Simulation summary

When Li3NpTi2Se6 (C2/m) is calculated with r²SCAN, the site moments (Np) is 3.60 μB and the site moments (Ti) is 0.92 μB.
When ScRuRhSi (F-43m) is calculated with r²SCAN, the interband ε2 (0.5 eV) is 24, the interband ε2 (0.75 eV) is 19, the interband ε2 (1 eV) is 26, the interband ε2 (1.25 eV) is 27, the interband ε2 (1.5 eV) is 25 and the interband ε2 (2 eV) is 22.
When LuCmTe3 (Cmcm) is calculated with r²SCAN+rVV10, the calculated band gap with spin-orbit coupling is 0.10 eV.
We ran r²SCAN on V6RhAl (Pm-3) and found that its permittivity at 633 nm (ε1) is -6.3 and its permittivity at 633 nm (ε2) is 33.
When CsIr(PO4)2 (C2/m) is calculated with r²SCAN, the largest spin moment within a sphere is 0.71 μB.
We ran r²SCAN on MoRhP (Pnma) and found that its electrons per atom (filled shells, Mo 4d) is 5.4, its band centre from the Fermi level (filled shells, Mo 4d) is -2.90 eV, its electrons per atom (filled shells, Rh 4d) is 8.1, its band centre from the Fermi level (filled shells, Rh 4d) is -3.89 eV, its electrons per atom (filled shells, P 3p) is 3.4 and its band centre from the Fermi level (filled shells, P 3p) is -5.79 eV.
When Hf2V2O8(SO4) (Cc) is calculated with r²SCAN shifted to the HSE06 gap, the refractive index at 589 nm (at 46° from a) is 1.84, the refractive index at 589 nm (along b) is 1.88 and the refractive index at 589 nm (at 11° from c) is 1.88.
When Na2CuInF8 (P-1) is calculated with r²SCAN, the mean Bader charge (Na) is 0.91 e, the mean Bader charge (Cu) is 1.61 e, the mean Bader charge (In) is 2.19 e and the mean Bader charge (F) is -0.70 e.
We ran r²SCAN shifted to the HSE06 gap on copper diselenite (P21/c) and found that its onset of direct absorption at 1 per μm is 3.95 eV, its calculated onset above band gap is 0.02 eV, its onset of direct absorption at 10 per μm is 4.05 eV, its direct absorption at 589 nm is 0.00 per μm and its efficiency of an ideal solar cell 0.5 μm thick by direct absorption is 0.0 %.
We ran r²SCAN on ScTiGa2 (P4/mmm) and found that its electrons per atom (filled shells, Sc 3d) is 2.0, its band centre from the Fermi level (filled shells, Sc 3d) is -1.76 eV, its electrons per atom (filled shells, Ti 3d) is 2.9, its band centre from the Fermi level (filled shells, Ti 3d) is -1.45 eV, its electrons per atom (filled shells, Ga 4s) is 1.1 and its band centre from the Fermi level (filled shells, Ga 4s) is -6.76 eV.
When DyIrGe2 (Immm) is calculated with r²SCAN, the states at the Fermi level is 0.28 per eV per atom.
We ran r²SCAN on the 119Sn Mössbauer spectrum of SrScSn (P4/nmm) and found that its isomer shift against CaSnO3 or SnO2 (Sn) is 1.75 mm/s, its quadrupole splitting (Sn) is -0.31 mm/s, its field gradient Vzz (Sn) is 3.74 ×10²¹ V/m² and its field gradient's asymmetry (Sn) is 0.00.
When Ca2LaMoO6 (P21/c) is calculated with r²SCAN+U, the elastic constant (C46) is -3.1 GPa.
We ran r²SCAN on Zr2Mo3Ir (P63/mmc) and found that its mean Bader basin volume (Zr) is 14.3 Å³, its mean Bader basin volume (Mo) is 18.2 Å³ and its mean Bader basin volume (Ir) is 23.3 Å³.
We ran r²SCAN on KNb3O6(TeO3)2 (Pbcm) and found that its volume is 15 Å³ per atom.
We ran r²SCAN on CrIrAl5 (P4/mmm) and found that its plasma frequency is 4.79 eV, its rms Fermi velocity is 6.01 ×10⁵ m/s, its resistivity times mean free path is 14.4 ×10⁻¹⁶ Ω m², its lowest plasma frequency is 3.79 eV, its highest plasma frequency is 5.22 eV and its resistivity times mean free path along best axis is 12.3 ×10⁻¹⁶ Ω m².